reaction IrF4(g) → IrF3(g) + F(g)
functional: B2GP-PLYP-D3(BJ)//ωB97X-D3(BJ)
remark: not checked against measurements
bond dissociation energy at 0 K: 3.80 eV

the gas-phase reaction Ge(SiH3)Cl3 → Ge(SiH3)Cl2 + Cl
functional: ωB97M(2)//PBE0-D3(BJ)
DH_298 (bond dissociation enthalpy): 382.4 kJ/mol

IrO2 (space group P42/mnm), r2SCAN-relaxed structure
functional: r2SCAN + spin-orbit coupling + Boltzmann transport with a constant mean free path
remark: not checked against measurements
three-axis-averaged transverse orbital Δρ/ρ(0) at Bℓ = 100 T nm (ℓ the mean free path): 0.70 %
three-axis-averaged transverse orbital Δρ/ρ(0) at Bℓ = 1000 T nm (ℓ the mean free path): 25 %
relative resistivity change from orbital motion in a longitudinal magnetic field, averaged over three axes at Bℓ = 100 T nm: 0.15 %
relative resistivity change from orbital motion in a longitudinal magnetic field, averaged over three axes at Bℓ = 1000 T nm: 6.1 %

clean 2×1-reconstructed Si(001) surface, gain peak (mostly the Ge-H stretch of GeH bonded to three Si) in the infrared difference spectrum (after less before, reacting groups only, field normal to the surface, 20 cm-1 line width) of the step AsH3(g) → AsH2* + H* (at neighbouring atoms of two dimers in one row (bare Ge and bare Ge)), 2.4 nm² per periodic cell
functional: r2SCAN+rVV10
remark: the product may have lower forms
ν̃_harm: 2090 cm^-1

clean Si(001) 2×1, reaction H2O(g) → OH* + H* (dissociative adsorption) at neighbouring atoms of two dimers in one row (bare Ge and bare Ge), in-plane supercell area 2.36 nm²
functional: transition-state theory on rev-vdW-DF2//r2SCAN+rVV10
remark: r2SCAN+rVV10 missed its lab check on barriers; a state with two lone dangling bonds may have a lower, spin-polarized form
base-10 logarithm of the per-site rate (s⁻¹, per free site) of barrier crossing from the gas at 1 Torr and 400 °C: 0.6
base-10 logarithm of the per-site rate (s⁻¹, per free site) of barrier crossing from the gas at 1 Torr and 600 °C: 1.0
base-10 logarithm of the per-site rate (s⁻¹, per free site) of barrier crossing from the gas at 1 Torr and 800 °C: 1.3
base-10 logarithm of the per-site rate (s⁻¹, per free site) of barrier crossing from the gas at 1 Torr and 1000 °C: 1.5

layered hexagonal AlN doped with 16.7 cat% La, held flat, ε_xx = ε_yy = -1% referred to the wurtzite phase's (0001) plane, one SQS realization, Al40La8N48
functional: r2SCAN+rVV10
effective coordination number around Al: 3.5
mean bond distance of Al to its bonded neighbours: 1.849 Å
effective coordination number around La: 3.6
mean bond distance of La to its bonded neighbours: 2.310 Å
effective coordination number around N: 3.0
mean bond distance of N to its bonded neighbours: 1.851 Å

bare RuAl(110), C atom (bonded to 2 F and C, and to Ru of the surface; one of 2 alike) of intact adsorbed hexafluorobutadiene, coverage 1.00 per nm²
functional: r2SCAN+rVV10
remark: at best metastable, as a reacted form is lower
smallest bond length d(C–F): 1.36 Å
largest bond length d(C–F): 1.37 Å
length of the C–C bond: 1.44 Å
interatomic distance of the C-Ru bond (adsorbate to substrate): 2.08 Å
height along the surface normal, measured from the adsorbate-free slab's topmost heavy atom: 2.2 Å

amorphous oxide with a metal composition of In:Ga:Zn = 2:1:3, In atom (bonded to 5 O at 2.07 to 2.20 Å) (the higher in coupling of 2 such), defect-free, melt-quenched sample 2
functional: r2SCAN with semicore states
remark: such values missed their lab check, which had only other elements; a learned potential made the glass
¹¹⁵In quadrupolar coupling constant C_Q: 200 MHz

C vacancy near the interface of SiO2 on 4H-SiC(11-20), 0.8 Å into the 4H-SiC from interface 2, at a site bonded to 1 O + 3 Si
functional: hybrid DFT (HSE06)
remark: one site in one model; a metastable level; a charge may be bound only by the small cell; an unsure charge correction; this method missed its lab check
ε(-2/-3) − E_VBM, 4H-SiC: 0.88 eV
-2/-3 charge-transition level with respect to the 4H-SiC CBM, positive below it: 2.25 eV
(-2/-3) charge transition level above the a-SiO2 VBM: 2.99 eV
separation between the amorphous SiO2 conduction-band edge and the -2/-3 trap level, E_C − E_t: 4.48 eV

Hf2Si (space group I4/mcm), Si-rich by 0.2 at.%
functional: r2SCAN + transition-state theory with r2SCAN vibrations
remark: this method missed its lab check on diffusion in compounds; a lower path may exist
E_a of the formula-unit net-transport diffusivity (not tracer) at 300 °C, ⊥ c: 5.08 eV
common logarithm of the basal-plane net-transport diffusivity (not the tracer value) of whole formula units in cm²/s at 100 °C: -69.8
common logarithm of the basal-plane net-transport diffusivity (not the tracer value) of whole formula units in cm²/s at 300 °C: -45.9
common logarithm of the basal-plane net-transport diffusivity (not the tracer value) of whole formula units in cm²/s at 400 °C: -39.2
frequency factor for net diffusion of entire formula units perpendicular to the c axis (not tracer diffusion): 0.06 cm²/s
activation volume of the effective mass-transport diffusion coefficient of complete formula units, non-tracer, ⊥ c: 1.06 atomic volumes

Si dangling bond (Si₂Ge back-bonds) near the interface of SiO2 with Si0.75Ge0.25(110) strained to the Si lattice, 0.8 Å into the Si0.75Ge0.25 from interface 2, total charge 0, reaction: Si• + H2 → Si-H + H
functional: HISS
remark: one path at one site in one model; the released atom ends up bonded, not free; the same calculation in HSE06 missed its lab check
initial-state energy on the reaction path, measured from the bare neutral dangling bond and isolated H2: 0.20 eV
transition-state energy relative to the isolated neutral dangling bond and gas-phase H2: 1.37 eV
final-state energy on the reaction path, measured from the unreacted neutral dangling bond and isolated H2: 0.90 eV
reaction energy from isolated reactants to isolated products: 1.14 eV

interstitial H near the interface of SiO2 on the polar faces of GaN, 3.6 Å into the amorphous SiO2 from interface 2, the N face, (000-1), of GaN against SiO2, bonded to 1 O at charge +1, bonded to 1 Ga at charge -1
functional: hybrid DFT (HSE06)
remark: one site in one model; shallow levels aren't counted; includes a wider rearrangement of the stack
lowest-energy charge state with the Fermi level at the GaN valence band edge: 1 e
stable charge q at the GaN conduction-band edge Fermi level position: -1 e